Calculated properties

The neutral Va_Mo defect in W₂MoSi₆ in C222 (vs. pure elements, 36 atoms/cell) was studied in PBEsol, where its formation energy equals 2.83 eV. The neutral Va_Si defect in wurtzite SiC (biaxially strained by +1.5% in the (0001) plane, supercell of 36 atoms, carbon-rich) was studied in PBE, where its formation energy equals 6.91 eV.